- lanthanum palladium phosphide La2Pd5P2 (#123), Se at the P position, 1 of 8 replaced: r²SCAN lattice constant a 4.248 Å, lattice constant c 9.372 Å, mean distance from the doped site to its 5 nearest neighbours 2.755 Å, change in volume per atom 3.455 %
- CaZnGa3 intermetallic (#107), (100) face, 4.1 Å thick: HSEsol density of states within about 0.2 eV of the Fermi level 0.374 states/eV per atom
- Hf3Ge2 (P4/mbm), Fe substituting for Ge, 1 in 12: GGA-PBEsol density of states within about 0.4 eV of the Fermi level 0.708 states/eV per atom
- U2Ir2Sn intermetallic (#127), (100) face, 3.8 Å thick: LDA work function 3.74 eV
- Pd9GaSn2 (P4/mmm): GGA-PBEsol energy of formation -0.52 eV per atom
- zirconium nitride Zr4N (#221), O at the N position, 1 of 8 replaced: HSE substitution energy -2.04 eV
- Ruddlesden-Popper Al2Gd2SrO7, neutral vacant O site (site 1 of 3), 48-atom supercell: HISS calculated widest gap near the Fermi level 4.966 eV, calculated gap between filled and empty levels 0.296 eV, net spin moment of the cell 56 μB, largest spin moment on one atom 6.927 μB
- AuCsTe2Se (#15), Pd at the Au position, 1 of 6 replaced: r²SCAN mean distance from the doped site to its 2 nearest neighbours 2.631 Å, change in volume per atom -0.112 %
- magnesium cadmium oxide Mg3CdO4 (#31), Ga at the Cd position, 1 of 4 replaced: r2SCAN+D3(BJ)-ATM calculated widest gap near the Fermi level 2.626 eV, calculated gap between filled and empty levels 0.000 eV
- B20 AlPt (#198), Si at the Pt position, Si doping level: 12.5%: GGA-PBEsol density of states within about 0.4 eV of the Fermi level 0.271 states/eV per atom
- scandium gallium aluminum nitride ScGaAl8N10 (#8): HSE energy of mixing from GaAl4N5 and ScAl4N5 in the Imm2 structure 3.953 meV/atom
- potassium hexabromoiridate(IV) (#12), neutral vacant K site, 36-atom supercell: HSE largest spin moment on one atom 0.820 μB